DFT results

Crystal	System	Method	Remark	Result
interstitial N at the coincidence interface of C54 TiSi2(001) with two sheets of graphene	1 solute per 0.59 nm², 1:4 surface-cell match, 0.1° rotation, graphene strained -2.8% and -3.4%, a < b < c setting	rev-vdW-DF2	the same calculation in r2SCAN missed its lab check; an idealized interface, with no sites tried inside the graphene; may depend strongly on the coverage; the fracture surfaces are metastable	solute-induced change in the work of separation per solute atom in the Rice-Wang model, solute on the TiSi$_{2}$ side after fracture (negative = embrittling) -0.70 eV
Sc at the bcc-Mo Σ17 (530)[001] symmetric tilt grain boundary	area per solute atom of 0.87 nm²	DFT (r2SCAN)	only its sign was checked against measurements	change in Griffith work of interfacial separation per solute atom (Rice-Wang, negative if embrittling), solute at the energetically preferred site on either fracture surface -1.22 eV; Δ(2γ_int), solute at its most stable site on either fracture surface -0.23 J m-2